| compound | space group | system | theory | remark | result |
|---|---|---|---|---|---|
| NH3-facilitated reaction of water with Si(OH)3-F that breaks the Si–F bond in aqueous solution | - | plus 3 explicit H2O, etchant conc. 1 M, proceeding associatively | ωB97M-V/SMD//B3LYP-D4 | this method missed its lab check | electronic energy of the post-reaction complex with respect to the separated reactants -78.9 kJ/mol |
| titanium nitride (TiN) | Fm-3m, No. 225 | free-standing wire, 0.98 nm across and running along [110],, 24 atoms/cell, cell formula Ti12N12 | r2SCAN meta-GGA | not checked against measurements; magnetic here, unlike the bulk, perhaps spuriously | formation energy per atom relative to the parent bulk crystal at 0 K 0.680 eV per atom; energy relative to bulk, normalised to the nominal surface area (T = 0 K) 2.83 J/m^2 |
| free pair of neutral calcium and thallium atoms | - | lowest state identified, atoms colliding head-on, vs. initial relative kinetic energy | scalar-relativistic PBE0 | not checked against measurements | closest-approach distance at 300 eV 0.884 Å; closest-approach distance at 1000 eV 0.642 Å; closest-approach distance at 3000 eV 0.4519 Å |
| Al1 Re2 | I4/mmm, No. 139 | antisite rhenium on the aluminum sublattice | r2SCAN meta-GGA | - | ΔV_rel, 216-site supercell 1.2 Å³; shortest defect–Re distance 2.66 Å; Bader charge of the Re defect atom -0.23 e |
| RuO3* → RuO2* + O* on Ru(10-15) | - | - | RPBE//rev-vdW-DF2 | this method puts whole depositions too far uphill | reaction energy E_rxn, non-interacting separate adsorbates -1.06 eV |
| SiH3SiH2 adsorbed on Mo(110) precovered with 8.0 O per nm² | - | 1.12 nm² cell | rev-vdW-DF2 | the layer rearranges into a higher form than its reference, and a lower one may exist; an adsorbate has partly split | smallest bond length between Si of the adsorbate and Mo of the surface 2.52 Å; smallest bond length between H of the adsorbate and Mo of the surface 1.85 Å; maximum Si-H bond length within the adsorbate 1.71 Å; length of the Si–Si bond in the adsorbed state 2.74 Å |
| amorphous Al2O3 surface bearing 7.2 OH groups per nm² | - | reaction OH* + pyrrole → NC4H4* + H2O, simulation cell cross-section 1.11 nm² | r2SCAN+rVV10 | this method missed its lab check on barriers; one patch of a glass that a learned potential made; other bonds change too; the slab has a lower form | transition-state energy referenced to the reactants at infinite separation 0.01 eV |
| polar dissociation of an isolated AlHFCl molecule to AlHF⁺ and Cl⁻ by electron impact | - | - | PBE0-D3(BJ)//ωB97X-D3(BJ) | not checked against measurements | thermochemical threshold at 0 K 9.30 eV |
| bare W(110) vs. methylated a-SiO2 as a SiOCH model (2.8 nm⁻² Si-CH3, 1.4 nm⁻² OH) | - | initial uptake of bis(ethylcyclopentadienyl)ruthenium after the inhibitor acetylacetone (enol) (100 Pa; a full layer wherever it stays), 10 Pa precursor partial pressure | transition-state theory on r2SCAN+rVV10 (no better than guessing on published processes) | this method missed its lab check on sticking probabilities; first steps on ideal surfaces, not a film's selectivity; one patch of a glass that a learned potential made; the limits are for a further step that takes 1 s or no time; the slab may have a lower form; this approach missed its lab check on selectivity; uptake on SiOCH may be too high; uptake on W(110) may be too high | log10 uptake-rate ratio, W(110) over SiOCH, at 150 °C (lower bound) 1.6; upper limit of the common logarithm of the uptake rate on W(110) divided by that on SiOCH, 150 °C 5.6 |
| N vacancy near the interface of Si3N4 on the polar faces of GaN | - | amorphous Si3N4 on GaN(0001) (Ga face), interface no. 1, 5.1 Å from the interface into the Si3N4, site with 3 Si nearest neighbours | TASK | one site in one model; includes a wider rearrangement of the stack; the same calculation in HSE06 missed its lab check | (+1/0) charge transition level above the VBM of GaN 2.16 eV; (0/-1) charge transition level above the VBM of GaN 2.67 eV |
| the gas-phase dissociation LaCl3(OH2) → LaCl2(OH2) + Cl | - | - | PBE0-D3(BJ)//ωB97X-D3(BJ) | not checked against measurements | bond dissociation energy at 0 K 5.45 eV |
| a-InGaZnO4 obtained at a quenching rate of 3 K ps⁻¹ | - | O atom (bonded to 2 In and 1 Ga; 2.64 Å from the defect) at interstitial H (charge -1; as H on metal; nearest metals In at 1.9 Å, In at 2.0 Å, Ga at 2.7 Å, Ga at 2.8 Å and Zn at 3.0 Å) | LAK on r2SCAN geometries | such values missed their lab check; a learned potential made the glass; usually not the lowest form at this charge | NQCC C_Q for ¹⁷O 4.63 MHz |
| amorphous In-Ga-Zn-O (In:Ga:Zn = 1:1:4) | - | O atom (bonded to 4 Zn; 3.13 Å from the defect) at an O vacancy (charge 0; the missing O was bonded to 4 Zn; nearest metals Zn at 1.5 Å, Zn at 1.8 Å, Zn at 1.9 Å, Zn at 3.2 Å and Zn at 3.3 Å) | HSE06 on r2SCAN geometries | such values missed their lab check; a learned potential made the glass | NQCC C_Q for ¹⁷O -2.46 MHz |
| bare Ta(110) surface | - | butanethiol adsorbed, cell footprint 1.23 nm², gas pressure set to 10 Pa | transition-state theory on r2SCAN+rVV10 | - | log10(equilibrium coverage) of the molecularly adsorbed species at 250 °C, as a fraction of sites and with reactions neglected 0.0 |
| hydroxylated m-ZrO2(-111) surface (4.5 bridging OH/nm²) | - | reaction O-H* + Hf(NMe2)4 → O-Hf(NMe2)3* + HNMe2 (Hf(NMe2)4 = tetrakis(dimethylamido)hafnium) at a full inhibitor layer of acetylacetone (enol) (bound by Hacac + OH* → C5H7O2* + H2O; 3.0 per nm²), simulation cell cross-section 1.33 nm² | r2SCAN+rVV10 | an unconfirmed saddle | Bader charge on the reacting O atom in the transition state -1.27 e; Bader charge on the reacting H atom in the transition state 0.46 e; Bader charge on the reacting Hf atom in the transition state 2.44 e; Bader charge on the reacting N atom in the transition state -1.22 e |
| lone cobalt adatom on suspended monolayer graphene with a subnanometre one-ring pore (six C atoms removed) whose 6 edge atoms are each capped by one hydrogen atom | - | - | rev-vdW-DF2 on r2SCAN+rVV10 geometries | not checked against measurements; assumes that the spin changes freely | permeation barrier across the sheet, referenced to the landing site 0.62 eV |
| 4H-silicon carbide | P6_3mc, No. 186 | vacancy–magnesium defect pair (V_C–Mg_Si), 4H polytype, charge -1, spin 1/2, on the hexagonal site of C and the quasi-cubic site of Si, about Cs symmetry, nucleus: C with 4 Si at 1.87 to 1.90 Å, 4.88 Å from the atom with the most spin, mean of 2 alike | r2SCAN on HSE06 geometries | in a test radical the isotropic part was over 25% off the all-electron value | isotropic ¹³C hyperfine coupling constant 24.4 MHz; ¹³C anisotropic hyperfine parameter b (A∥ = a + 2b) 2.78 MHz |
| pristine Ir(111) | - | surface Ir atom (bonded to H and 9 Ir; 0.1 Å above the adsorbate-free surface's top heavy atom) beside reacted HBr (split into Br (on Ir) and H (on Ir)), adsorbate coverage of 0.98 per nm² | r2SCAN on r2SCAN+rVV10 geometries | other products may be lower | Bader charge on Ir in the ground state -0.03 e; Bader charge of Ir with the core hole (hole charge included) -0.22 e |
| titanium (Ti) | P6_3/mmc, No. 194 | copper diffusion by exchange with a vacancy, substitutional on the Ti site, paired with V_Ti | optB86b-vdW on r2SCAN geometries | not checked against measurements | migration energy in the (001) plane 0.81 eV; upper bound on the 3D migration barrier 0.98 eV; highest saddle-point energy for solute jumps, relative to the most stable solute–vacancy pair 0.81 eV; vacancy–solute binding energy, positive for attraction 0.07 eV |
| bare CoSi2(111), ending in a Si-Co-Si trilayer | - | Se atom (in HSe; bonded to H, and to Si and Co of the surface) of reacted H2Se (split into HSe (on Co and Si) and H (on Co)), coverage 0.91 per nm² | r2SCAN ΔSCF on r2SCAN+rVV10 geometries | its lab check passed, but had no case like this; its calibration, in a metal, may not carry over; other products may be lower | BE(Se 3d5/2) relative to the Fermi edge with single-line experimental calibration 54.93 eV |
| monoclinic hafnium oxide | - | oxygen–silicon defect pair (O_i–Si_Hf), -2 charge state, on the oxygen site with 3 hafnium neighbors between 2.04 and 2.14 Å | r2SCAN meta-GGA | - | QTAIM charge of a single O atom 2.8 Å away from the defect centre -1.33 e; QTAIM charge of a single O atom 3.2 Å away from the defect centre -1.36 e; QTAIM charge of a single O atom 3.3 Å away from the defect centre -1.30 e; QTAIM charge of a single O atom 3.8 Å away from the defect centre -1.30 e; QTAIM charge of a single O atom 4.0 Å away from the defect centre -1.48 e; QTAIM charge of a single O atom 4.1 Å away from the defect centre -1.28 e |
| Ta-doped 2H-WS2 (P63/mmc, 12.5% of W sites substituted, 2.3×10²¹ cm⁻³) | - | bulk layered host at its undoped r2SCAN+rVV10 lattice constants, regularly spaced neutral dopants, without spin-orbit effects | r2SCAN on r2SCAN+rVV10 geometries | the same calculation in HSE06 missed its lab check | rigid-band optical mass of the undoped host at the same hole density 0.852 m₀; bare plasma frequency ωp of the pristine host under rigid-band p-type doping to the same carrier density 1.93 eV |
| (111) surface of silicon with every outermost atom terminated by a single hydrogen atom | - | etch step (*Si)3Si• + COF2(g) → (*Si)3SiF + COF(g) (the dangling bond taking F from COF2), supercell cross-section 1.15 nm² | rev-vdW-DF2//r2SCAN+rVV10 | r2SCAN+rVV10 missed its lab check on barriers; a lower path may exist; semilocal DFT tends to lower or remove radicals' barriers | Ea (from the adsorbed state) 0.87 eV; ΔE‡ measured from the separated reactants 0.68 eV; Ea,rev (from adsorbed products) 1.32 eV; maximum energy increase from any state to any later state along the reaction path, counting desorption 0.87 eV |
| substitutional F at the O site in a-InGaZnO with In:Ga:Zn = 4:2:3 | - | averaged over sites | r2SCAN meta-GGA | a learned potential made the glass; not checked against measurements; the sites that gave a value needn't be typical | V_O filling energy per ½F2 (charge +2 vacant, +1 occupied, εF at the CBM, negative if energy is released) -4.34 eV |